First-principles data

Within DFT-HSE06, AuSn3Sb (space group P21/c) (remark: doubtful: it includes the strain energy of another functional's geometry) is found to have a heat of formation of 0.1 eV per atom.

Within CAM-B3LYP, C6IrN2P4RhSr6 (space group Pm, no. 6) is found to have an excess enthalpy over a mechanical mixture of Pm Sr3IrC3P2N and Pm Sr3RhC3P2N of -8.221 meV per atom.

GeSi2Ta3Ti3 (space group P-62m, no. 189) was studied in DFT-HSE06, where its ΘD (elastic) equals 426.4 K.

A Be substitutional on Mn in AlMn (space group Pm-3m, no. 221) (25% Be doping) was studied in WC, where its density of states within about 0.4 eV of the Fermi energy equals 0.833 states/eV per atom, its spin polarisation near the Fermi level equals -54.32 %, its total spin moment per cell equals 4.294 Bohr magnetons and its maximum atom-resolved spin moment equals 1.470 Bohr magnetons.

The (001) surface of LiFePb2O6 (space group C2/c) (8.5 Å film) was studied in DFT-r2SCAN (remark: not the ground state), where its density of states within about 0.2 eV of the Fermi energy equals 0.147 states/eV per atom, its spin polarisation near the Fermi level equals 99.96 % and its maximum atom-resolved spin moment equals 3.119 Bohr magnetons.

The (010) surface plane of CFe2Sc2Sn2 (space group C2/m, no. 12) (thickness t = 6.7 Å) was studied in DFT-HSE06, where its WF equals 3.9 eV.

Within DFT-r2SCAN, AsGe5La8 (space group I-4, no. 82) is found to have a density of states within about 0.4 eV of the Fermi energy of 0.632 states/eV per atom.

A Pb substitutional on Sn (8-fold site) in Sn4Zr5 (space group P63/mcm, no. 193) (12.5% Pb doping) was studied in DFT-r2SCAN, where its a equals 8.829 Å, its length of lattice vector c equals 5.992 Å, its average distance from the impurity site to the 8 nearest atoms equals 2.934 Å and its relative change in volume per atom equals 0.675 %.

The (11-20) surface plane of Cu2MgSe2 (space group R-3m, no. 166) (thickness t = 11.7 Å) was studied in DFT-r2SCAN, where its surface energy σ equals 0.5 J/m^2.

Within WC, the (110) surface of Sr2Au2Bi (space group Cmmm) (13.5 Å film) (remark: doubtful) is found to have a WF of 2.7 eV.

A neutral Si-on-Ti antisite in HfTiSi2O8 (space group Immm) (48-atom cell, from the pure elements) was studied in DFT-r2SCAN, where its energy of formation equals 2.1 eV.

Within DFT-r2SCAN, LaBi2Sb2 (space group Cmcm) (remark: doubtful: it includes the strain energy of another functional's geometry) is found to have a heat of formation of -0.5 eV per atom.

Within DFT-HSE06, BNb2Ru6 (space group Fm-3m, no. 225) is found to have a density of states within about 0.4 eV of the Fermi energy of 0.368 states/eV per atom.

Within DFT-HSE06, Ga2In4PSb5 (space group C2, no. 5) is found to have a density of states within about 0.4 eV of the Fermi energy of 0.455 states/eV per atom and an excess enthalpy over a mechanical mixture of C2/m In2GaSb3 and C2/m In2GaP3 of -0.082 meV per atom.

Re4ScU (space group P63mc, no. 186) was studied in mBEEF (remark: doubtful: it includes the strain energy of another functional's geometry), where its heat of formation equals 0.0 eV per atom.

Al13Ge2P10Sb5 (space group P1, no. 1) (middle impurity pair) was studied in SevenNet-l3i5 (machine-learned potential), where its binding energy Eb of the defect pair (negative for attraction) equals 0.008 eV.